DFT results

HSE06 on r²SCAN geometries run on amorphous InGaZnO4, O atom (bonded to 1 Ga and 2 Zn; 3.18 Å from the defect) at an O vacancy holding one H (charge +1; as H on metal; the missing O was bonded to 3 In and 1 Zn; nearest metals Zn at 1.8 Å, In at 2.2 Å, In at 2.3 Å, In at 2.5 Å and Zn at 3.0 Å) (remark: such values missed their lab check; a learned potential made the glass) finished: ¹⁷O NMR quadrupolar coupling parameter C_Q = 3.35 MHz